Compound & Space group & Case & lab value & Functional & Remark & Result \\
\hline
ordered Ge$_{0.5}$Si$_{2.5}$N$_{4}$ & I$\bar{4}$ & V$_{Si}^{0}$ center (site 2 of 2), 28-atom cell, from the pure elements & - & DFT-r2SCAN & doubtful: it includes the strain energy of another functional's geometry & defect formation energy 10.01 eV \\
Si$_{3}$Ge$_{2}$Sn & P3m1 & V$_{Si}^{0}$ center (next to 1 Si and 3 Sn), 24-atom cell & - & DFT-PBEsol & - & mean outward shift of the defect site's first shell of neighbours -0.385 Å; largest shift of a host atom 0.561 Å \\
Ti2MnCo & Fm-3m & W substituting for Ti, 1 in 16 & - & rSCAN & doubtful & net spin moment of the cell 2.969 μB \\
Re$_{3}$Ni(0001) surface & P6$_{3}$/mmc & 8.7 Å film & - & PW91 & - & density of states within about 0.2 eV of the Fermi level 0.616 states/eV per atom \\
zinc-blende ZnSe(110) surface & F$\bar{4}$3m & 12.0 Å film & bulk ZnSe (F-43m): band gap = 2.8 eV (0 K) & PBEsol+D3(BJ) & - & calculated smallest direct gap 1.934 eV \\
NbWSSe$_{3}$ & P3m1 & V$_{Se}^{0}$ center (site 1 of 3), 24-atom cell & - & GFN1-xTB (tight binding) & - & density of states within about 0.4 eV of the Fermi level 0.577 states/eV per atom \\
KCdSb(100) surface & P4/nmm & 7.2 Å film & - & RPBE & - & electron affinity 2.74 eV \\
CaMgS2 & R-3m & (11-20) surface, 3.8 Å film & - & DFT-PBEsol & - & electron affinity 2.43 eV \\
Sn$_{3}$S$_{4}$Se$_{2}$ & - & Se$_{S}^{0}$ center (site 3 of 4) in a sheet, 27-atom cell & - & HSE06@PBE & - & calculated widest gap near the Fermi level 1.812 eV; calculated gap between filled and empty levels 1.812 eV \\
CrTaO4 & I41md & - & - & DFT-PBEsol & - & lattice constant a 6.574 Å; lattice constant c 5.966 Å; density 7.650 g/cm³; mean distance to the nearest neighbour 1.942 Å; shortest distance between two atoms 1.927 Å \\
RbAuI3 & C2/m & (100) surface, 17.6 Å film & - & DFT-r2SCAN & - & ionization potential 5.35 eV \\
ZrPtS$_{2}$Se$_{2}$ & Pm & sheet, 1 layer & - & PBE+D3(BJ) & - & mean distance to the nearest neighbour 2.482 Å; height between the outermost atoms 3.344 Å; lattice constant a 3.654 Å; lattice constant b 5.960 Å \\